Simulation summary

Within transition-state theory on r²SCAN+rVV10 (no better than guessing on published processes), the initial uptake of (1-ethyl-1,4-cyclohexadiene)(ethylbenzene)ruthenium after the inhibitor bis(dimethylamino)dimethylsilane (100 Pa; a full layer wherever it stays) on bare Ru(0001) vs. a-SiO2 (4.1 OH/nm²) (P_prec = 10 Pa) (remark: this method missed its lab check on sticking probabilities; first steps on ideal surfaces, not a film's selectivity; one patch of a glass that a learned potential made; the reference surface relaxed to a lower form; the slab has a lower form; this approach missed its lab check on selectivity; uptake on Ru(0001) is rough; uptake on SiO2 is rough) is found to have a log10 of the uptake rate on Ru(0001) over that on SiO2 (150 °C) of 2.5, a log10 of the uptake rate on Ru(0001) over that on SiO2 (250 °C) of 2.4 and a log10 of the uptake rate on Ru(0001) over that on SiO2 (350 °C) of 2.3.